Crystal  Space group  Functional  Remark  Formation energy [eV/atom]  experimental value
Ba4CoCuAg2N2  I4/mmm  r2SCAN+rVV10  -  -0.34  -
Cs$_{2}$GeP$_{2}$  Ibam  MACE-MPA-0+D3(BJ) (machine-learned potential)  -  -0.37  -
MgHfRuPt  F$\bar{4}$3m  AM05  -  -0.71  -
TaZr2TiN4  Pmm2  rev-vdW-DF2  doubtful: it includes the strain energy of another functional's geometry  -1.72  -
Ti$_{2}$TaC$_{3}$  Immm  LDA  -  -0.90  -
La$_{2}$ZnHgHf$_{2}$As$_{6}$  Pm  TM  doubtful: it includes the strain energy of another functional's geometry  -0.89  -
MgAuIn  F$\bar{4}$3m  RPA@r2SCAN  -  -0.38  -
InGaI$_{6}$  C2  r2SCAN+D3(BJ)  -  -0.81  -
SrAg$_{2}$SiS$_{4}$  I222  AM05  doubtful: it includes the strain energy of another functional's geometry  -0.82  -
TeSe$_{5}$  C2  PBEsol  -  0.00  -
TiPd  P4/nmm  PET-OMat-S (machine-learned potential)  -  -0.53  -
palladium silicide  I4/mmm  PBEsol  -  -0.59  Pd2Si (P-62m): formation enthalpy -240 kJ/mol, or -0.828 eV/atom (298 K)